Calculated properties

Within r²SCAN, rhombohedral Ca2Cu3Sn (space group R-3m, #166) is found to have an ab-plane electron-phonon resistivity at 300 K of 24.66 μΩ-cm, a ρc (phonon-limited, 300 K) of 16.25 μΩ-cm, a λep of 0.407 and an electron mean free path at 300 K of 7.477 nm. IrRhZnSn (space group F-43m) (on the lattice of IrRhZnGa) was studied in HSE06, where its DOS within ~0.2 eV of EF equals 0.293 states/eV per atom and its Fermi-surface average of vF equals 5.853 10⁵ m/s. orthorhombic Mg2Cd2SSe2Te (space group Amm2, #38) was studied in r²SCAN, where its ΔHf equals -1.04 eV atom⁻¹. Within PBEsol, rhombohedral Nb2W5 (space group R-3m, #166) is found to have a V/N of 16.1 Å³ per atom.